| Compound | Space group | System | Method | Remark | Result |
|---|---|---|---|---|---|
| wurtzite Al$_{0.75}$Sc$_{0.25}$N doped with Hf (6.25% of cation sites), charge-compensated by cation vacancies (2.08% of cation sites) | - | (0001) film, +1% biaxial strain, one Al$_{32}$Sc$_{12}$Hf$_3$N$_{48}$ SQS, single-domain | r²SCAN+rVV10 | - | clamped-ion piezoelectric constant e33 -0.35 C/m²; internal-strain part of the piezoelectric constant e33 3.31 C/m²; clamped-ion elastic constant C33 365 GPa |
| isolated system of one neutral aluminum atom and one neutral hafnium atom | - | lowest-energy state found, with respect to the isolated atoms | scalar-relativistic CCSD(T) | not checked against measurements; lacks spin-orbit coupling, which matters here | interaction energy (0.9 Å apart) 174.4 eV; interaction energy (1 Å apart) 114.7 eV; interaction energy (1.1 Å apart) 75.33 eV; interaction energy (1.2 Å apart) 49.39 eV; interaction energy (1.3 Å apart) 32.39 eV; interaction energy (1.4 Å apart) 21.43 eV |
| gas-phase dissociative electron attachment e⁻ + GeMeI3 → GeMeI2 + I⁻ | - | - | r²SCAN-D4//ωB97X-D3(BJ) | not checked against measurements | thermochemical threshold energy at 0 K -0.49 eV |
| amorphous SiO2 on amorphous InGaZnO4 | - | Zn atom (bonded to 4 O at 1.92 to 2.07 Å; 2.4 Å from the defect's centre; 6.1 Å into the amorphous InGaZnO4 from the interface) at an O vacancy with added H (charge +3; 6.3 Å into the amorphous InGaZnO4 from the interface) in a stack | HSE06 ΔSCF | atoms' shifts narrowly missed their lab check; one small model of the interface; includes a wider rearrangement of the stack; atoms move off their sites; the passivant doesn't stay bonded at the defect | core-level Zn 2p binding-energy shift (relative to the mean line inside the amorphous InGaZnO4 without the defect) 0.62 eV |
| the reaction 3 Mo(CO)6(g) + 2 Si2Cl6(g) → Mo3Si(s) + 3 SiCl4(g) + 18 CO(g) | - | - | ωB97M(2) with measured sublimation enthalpies and rev-vdW-DF2's formation energy of the solid | the same calculation in ωB97M-V missed its lab check | reaction enthalpy at 298 K 7.44 eV |
| amorphous mixed oxide of indium, gallium and zinc in the atomic proportions 3:2:1 | - | H atom (of a hydroxyl; nearest O at 0.967 and 2.72 Å; its O has Ga at 1.91 Å (which has 5 O), In at 2.24 Å (6 O)) at an O vacancy holding two H (charge +2; as one H on metal and a hydroxyl; the missing O was bonded to 2 In and 1 Zn; nearest metals In at 1.9 Å, Zn at 2.3 Å, In at 2.6 Å, Ga at 2.9 Å and Ga at 3.3 Å) | HSE06 on r²SCAN geometries | such values missed their lab check, which had only other elements; a learned potential made the glass | quadrupole coupling C_Q of ²H 0.301 MHz; field-gradient asymmetry η 0.06 |
| inward diffusion of N at the Si-terminated MnP-type RhSi(011) surface | - | axes b < a < c, 1.3 N atoms/nm², from its most stable site on the surface to that up to 2.15 Å deep | r²SCAN+rVV10 on rescaled rev-vdW-DF2 geometries | not checked against measurements | overall barrier (without zero-point energy) 1.81 eV |
| antipolar orthorhombic (Pbca) Hf$_{0.5}$Zr$_{0.5}$O$_2$ doped with 18.8 cat.% Ti | - | σ = 0, single SQS configuration, Hf$_{13}$Zr$_{13}$Ti$_6$O$_{64}$ | r²SCAN+rVV10 | - | effective coordination number of O 3.4; mean bond length of O 2.110 Å |
| amorphous In-Ga-Zn oxide (In:Ga:Zn = 4:1:1) | - | - | DD-RSH-CAM (Thomas-Fermi range) | a learned potential made the glass; this method's gaps are too wide, to judge by measurements; larger cells give narrower gaps | calculated gap with tail states 3.70 eV |
| 4H-SiC | P6$_3$mc | $\mathrm{Cr_{C}}$, Cr_C at the k site of the 4H polytype, relaxed off-site to a vacancy-interstitial-like geometry, +1 charge state with 3 unpaired electrons | r2SCAN meta-GGA | - | distance from Cr to C (the nearest C among the neighbors of Cr and of its starting site) 2.15 Å; stretching force constant between Cr and C (the nearest C among the neighbors of Cr and of its starting site) 6.1 eV/Å²; distance from Cr to C (the 2nd to 3rd nearest C among the neighbors of Cr and of its starting site) 2.16 Å; stretching force constant between Cr and C (the 2nd to 3rd nearest C among the neighbors of Cr and of its starting site) 5.7 eV/Å²; distance from Cr to Si (the 3 nearest Si among the neighbors of Cr and of its starting site) 2.19 Å; stretching force constant between Cr and Si (the 3 nearest Si among the neighbors of Cr and of its starting site) 13.9 eV/Å² |
| tBuCOOH adsorbed on bare β-Mo2N(001) | - | associative (non-dissociative) adsorption at 0.69 nm⁻² | r²SCAN+rVV10 | this method missed its lab check; the surface is metastable, as it has a lower form | adsorption energy (negative if bound) -2.11 eV |
| β-Si$_3$N$_4$ | - | $\mathrm{V_{Si}}$, net spin moment: 1 μB for charge -1, 0 μB for charge -2 | DD-r²SCAN | from an extrapolated curve; such barriers missed their lab check, and real ones can be far lower | classical capture barrier from the configuration-coordinate curves (hole capture at charge -2) 0.68 eV |
| the reaction SiFI2* → SiFI* + I* on Ni-terminated δ-Ni2Si(100) (axes b < a < c) | - | - | harmonic transition-state theory on rev-vdW-DF2 | this method missed its lab check on barriers; no saddle, as the path falls straight to the products | log10 of the forward rate constant in s⁻¹ (200 °C) 11.6; log10 of the forward rate constant in s⁻¹ (300 °C) 11.8; log10 of the forward rate constant in s⁻¹ (400 °C) 11.8 |
| fcc aluminum (111) surface with 8.1 nitrogen atoms per square nanometer, deposited at random sites and annealed | - | averaged over 2 independent structures, in-plane cell area 111 Å² | r2SCAN meta-GGA | - | mean Al-N bond length between added atoms and the substrate 1.85 Å |
| bare MgO(100) slab | - | etch step Br2(g) → Br (on 1 Mg) + Br (on 1 O) (Br2 breaking its Br-Br bond), 1.41 nm² surface cell | r²SCAN+rVV10 | so low a frequency is only rough | lower bound on the transition state's imaginary frequency 31 cm-1 |
| wurtzite GaN with 50% Sc on the cation sublattice | - | (0001) film, -2% biaxial strain, one Ga$_{24}$Sc$_{24}$N$_{48}$ SQS, single-domain | DFT-LDA | not checked against measurements | elastic constant C11 277 GPa; elastic constant C12 162 GPa; elastic constant C13 141 GPa; elastic constant C33 192 GPa; elastic constant C44 68 GPa |
| polar orthorhombic (Pca21) HfO2 with Al on 6.25% of the cation sites, Sc on 6.25% of the cation sites and compensating vacancies on 3.12% of the O sites | - | stress-free, one quasi-random Hf28Al2Sc2O62 cell, uniform polarization reversal through the tetragonal structure | r²SCAN+rVV10 | this method missed its lab check; the tetragonal structure is distorted; real films switch at far lower fields | intrinsic coercive field from the path's steepest slope (forward) 11.7 MV/cm; intrinsic coercive field from the path's steepest slope (backward) 31.7 MV/cm |
| amorphous InGaZnO4 of low density (5.24 g/cm³) | - | Zn atom (bonded to 4 O; 3.62 Å from the defect) at an O vacancy holding one H (charge +1; as H on metal; the missing O was bonded to 2 In and 1 Zn; nearest metals In at 2.0 Å, In at 2.1 Å, Zn at 2.2 Å, Zn at 3.1 Å and Ga at 3.2 Å) | LAK on r²SCAN geometries | such values missed their lab check; a learned potential made the glass | quadrupole coupling C_Q of ⁶⁷Zn 24.9 MHz |
| ferroelectric LiNbO$_3$ | - | $\mathrm{Na_{Li}}$ | r²SCAN with HSE06 band edges | the carriers may be the host's own; a charge may not be stable; the host's gap is unsure; the carriers probably lie mostly on the host's atoms | transition level above valence band (+4/+3) 0.86 eV; transition level below conduction band (+4/+3) 4.17 eV |
| methylated a-SiO$_2$ slab modeling SiOCH, bearing 2.8 Si-CH$_3$ groups and 1.4 OH groups per nm² | - | hexanethiol adsorbed, 1.45 nm² supercell | HSE06-D3(BJ)//r²SCAN+rVV10 | not checked against measurements; one patch of a glass that a learned potential made; the slab may have a lower form | molecular adsorption energy (negative if bound) -0.99 eV |
| gaseous GeF4(NH3) | - | name: amminetetrafluorogermanium | ωB97M-V//ωB97X-D3(BJ) | - | Ge 4s share of the extra electron's orbital in the fragmented anion 38 %; F 2p share of the extra electron's orbital in the fragmented anion 35 %; Ge 4p share of the extra electron's orbital in the fragmented anion 20 %; share of the extra electron's orbital in the fragmented anion that lies outside the free atoms' occupied shells 5 %; root-mean-square radius of the extra electron's orbital in the fragmented anion 1.7 Å |
| reaction H2* + Cl* → HCl* + H* on Al-terminated θ-CuAl2(001) precovered with 9.6 Cl per nm² | - | surface cell area 1.46 nm² | optB88-vdW//rev-vdW-DF2 | the same calculation in rev-vdW-DF2 missed its lab check on clean surfaces' barriers; the surface itself rearranges; an adsorbed state may be short-lived; the layer has a lower arrangement that the search missed; the barrier may be too high, as the path starts above the reactants' lowest state; may include a further rebuilding of the surface | activation barrier from the separately adsorbed reactants 1.65 eV |
| Ga$_2$O$_3$ with an amorphous structure | - | Ga atom (bonded to 4 O; 2.25 Å from the defect) at an O vacancy holding two H (charge +2; as one H on metal and a hydroxyl; the missing O was bonded to 3 Ga; nearest metals Ga at 1.8 Å, Ga at 1.9 Å, Ga at 2.2 Å, Ga at 2.8 Å and Ga at 2.9 Å) | r2SCAN meta-GGA | such values missed their lab check; a learned potential made the glass | quadrupole coupling C_Q of ⁷¹Ga 13.8 MHz; field-gradient asymmetry η 0.78 |
| amorphous mixed oxide of indium, gallium and zinc in the atomic proportions 1:2:1 | - | O atom (neighbours Zn at 1.93 Å (which has 4 O), In at 2.04 Å (5 O), In at 2.20 Å (6 O)), defect-free, melt-quenched sample 1 | r²SCAN ΔSCF | not checked against measurements; a learned potential made the glass | core-level O 1s binding-energy shift (relative to its element's mean in the defect-free film) -0.52 eV |